Compound, Symmetry, Case, Theory, Minimum optical phonon frequency ω_min at the Γ point (imaginary modes negative) [1/cm]
CO2 (carbon dioxide), "P4_2/mnm, No. 136", -, rVV10, 101.2
C3Ga3Sc, "P6_3/mmc, No. 194", -, r2SCAN meta-GGA, 77.43
Ga2YZn, "P4/nmm, No. 129", -, PET-OMAD-S (machine-learned potential), 48.27
Al2MoO6, "P-31m, No. 162", -, PET-OMat-S+D3(BJ) (machine-learned potential), 256.8
GeMgO6Te, "P312, No. 149", -, SevenNet-l3i5 (machine-learned potential), 143.0
Al15Ge5La3O37, "Cc, No. 9", -, MACE-MPA-0 (machine-learned potential), 41.32
IrNi6, "R-3m, No. 166", -, SevenNet-l3i5 (machine-learned potential), 44.77
SrOsF6, R-3m, -, SevenNet-0 (machine-learned potential), -63.41
CBr4N2S3, Pna21, at 1 GPa, rVV10, 33.69
C18H10Cl2O2S2, "P-1, No. 2", -2.4% strain applied along the [100] axis, rVV10, 57.81
Au4Rh, "Immm, No. 71", -, SevenNet-l3i5 (machine-learned potential), 44.57
CrNi5Cu2, I4/mmm, -, MACE-MPA-0 (machine-learned potential), 139.5